Computed values

Crystal, Space group, Case, Functional, Remark, Result
interstitial Ta in amorphous SiO2, -, "charge state q = 0, lowest-energy site per supercell, averaged over supercells", PBEsol on r2SCAN geometries, not checked against measurements; a learned potential made the glass, solution energy relative to bulk Ta 3.67 eV; E_sol (ref. free Ta atom) -5.26 eV
TaSi2 (tantalum disilicide), P6222, niobium replacing silicon, optB86b-vdW on r2SCAN geometries, not checked against measurements, dissolution energy of Nb with elemental bulk Nb and Si as reference states 1.96 eV
NbAl3 (niobium trialuminide), I4/mmm, "silicon replacing aluminum, most stable of the symmetry-inequivalent sites", r2SCAN, not checked against measurements, dissolution energy of Si with elemental bulk Si and Al as reference states 0.26 eV
Mo3Si (trimolybdenum silicide), Pm-3n, beryllium replacing silicon, RPBE on r2SCAN geometries, not checked against measurements, dissolution energy of Be with elemental bulk Be and Si as reference states 0.84 eV
sp²-bonded amorphous BN with a single Ni interstitial, -, "charge +2, Fermi level at the gap centre, ⟨lowest-energy site⟩ averaged over the simulation cells", r2SCAN, not checked against measurements; the glass is a bond-switching model; the glass settled further in some cells, solution energy relative to bulk Ni 2.53 eV; E_sol (ref. free Ni atom) -2.06 eV
NbN (niobium nitride), P-6m2, "manganese replacing niobium, chemical potentials bounded by the elemental phases or spontaneous vacancy formation, competing compounds not considered", PBEsol on r2SCAN geometries, not checked against measurements, "Mn impurity formation energy in the Nb-rich limit, referenced to bulk Mn 2.42 eV; Mn impurity formation energy in the N-rich limit, referenced to bulk Mn -0.24 eV"
"extra Rh atom in organosilicate glass (SiCOH), CH2 bridge fraction 25%", -, "charge state q = 0, lowest-energy site per supercell, averaged over supercells", DD-PBE0 on r2SCAN geometries, not checked against measurements; the glass is a bond-switching model, E_sol (ref. free Rh atom) -1.04 eV
interstitial Re in amorphous Ti42Si8N50, -, "initially placed in the largest voids and relaxed, averaged over sites", r2SCAN, not checked against measurements; a learned potential made the glass; the glass settled further at some sites, solution energy relative to bulk Re 0.99 eV
interstitial B in amorphous W4N, -, "initially placed in the largest voids and relaxed, averaged over sites", r2SCAN, not checked against measurements; a learned potential made the glass, solution energy relative to bulk B -0.01 eV
Al3Ru2, I4/mmm, manganese replacing ruthenium, RPBE on r2SCAN geometries, not checked against measurements, dissolution energy of Mn with elemental bulk Mn and Ru as reference states 0.96 eV
TaN, P-6m2, interstitial Sn, r2SCAN, not checked against measurements; it pushes an atom of N off its site, solution energy of Sn relative to bulk Sn 15.06 eV
Mn dissolved interstitially in a-SiCN:H with 39% H, -, "charge state q = 0, lowest-energy site per supercell, averaged over supercells", r2SCAN+rVV10 on r2SCAN geometries, not checked against measurements; the glass is a bond-switching model; the glass settled further in some cells, solution energy relative to bulk Mn 0.94 eV; E_sol (ref. free Mn atom) -2.51 eV
TiSi (titanium monosilicide), Pnma, silver replacing silicon, RPBE on r2SCAN geometries, not checked against measurements, dissolution energy of Ag with elemental bulk Ag and Si as reference states 2.39 eV
Ti (titanium), P63/mmc, hafnium on a lattice site, RPBE on r2SCAN geometries, not checked against measurements, solution energy of Hf relative to bulk Hf 0.16 eV
"an extra Ir atom in amorphous SiO2 of ordinary density, built by bond switching", -, "charge +3, Fermi level at mid-gap, mean over cells' lowest sites", PBEsol on r2SCAN geometries, not checked against measurements; the glass is a bond-switching model, solution energy relative to bulk Ir 11.80 eV; E_sol (ref. free Ir atom) 3.43 eV
Nb4N3, I4/mmm, "germanium replacing nitrogen, lowest of the nonequivalent sites, elemental-reference or zero-vacancy-energy bounds for the rich limits, equilibrium with other compounds disregarded", RPBE on r2SCAN geometries, not checked against measurements, "Ge impurity formation energy in the Nb-rich limit, referenced to bulk Ge 3.42 eV; Ge impurity formation energy in the N-rich limit, referenced to bulk Ge 5.25 eV"
Ta4N5, I4/m, "osmium replacing tantalum, chemical potentials bounded by the elemental phases or spontaneous vacancy formation, competing compounds not considered", r2SCAN, not checked against measurements, "Os impurity formation energy in the Ta-rich limit, referenced to bulk Os 4.61 eV; Os impurity formation energy in the N-rich limit, referenced to bulk Os 2.65 eV"
RhSi (rhodium silicide), Pnma, niobium replacing silicon, r2SCAN, not checked against measurements, dissolution energy of Nb with elemental bulk Nb and Si as reference states 2.35 eV
amorphous GeSe, -, "one He atom, at one cell's lowest site, centred 3.37 Å from the nearest atom of the undisturbed glass, closest contact He to Se 3.42 Å", r2SCAN on r2SCAN+rVV10 geometries, not checked against measurements; a learned potential made the glass, "solution energy E_sol (gas-phase reference, negative = bound) 0.02 eV"
AlTi2C, P63/mmc, "phosphorus at an interstitial site, P incorporated from PH3 with loss of H2, at its preferred site coordinated to 3 Al and 6 Ti", PBEsol on rescaled r2SCAN geometries, not checked against measurements, heat of solution without zero-point correction -0.59 eV; solution energy with zero-point vibrational energy (ZPVE) evaluated at the r2SCAN level -0.77 eV
ZrSi2, Cmcm, Fe on Zr's site, optB86b-vdW on r2SCAN geometries, not checked against measurements; may not be converged with the cell's size, dissolution energy of Fe with elemental bulk Fe and Zr as reference states 3.26 eV
WN (tungsten mononitride), Pm-3m, indium replacing nitrogen, optB86b-vdW on r2SCAN geometries, not checked against measurements, "In impurity formation energy, referenced to bulk In and N2 5.70 eV"
TiSi2 (titanium disilicide), Fddd, beryllium replacing silicon, r2SCAN, not checked against measurements, dissolution energy of Be with elemental bulk Be and Si as reference states 1.10 eV
RuSi, Pm-3m, "Pt on Ru's site, rich limits set by the pure elements or spontaneous vacancies, ignoring other compounds", r2SCAN, not checked against measurements; may not be converged with the cell's size, "Pt impurity formation energy in the Ru-rich limit, referenced to bulk Pt 0.46 eV; Pt impurity formation energy in the Si-rich limit, referenced to bulk Pt 0.19 eV"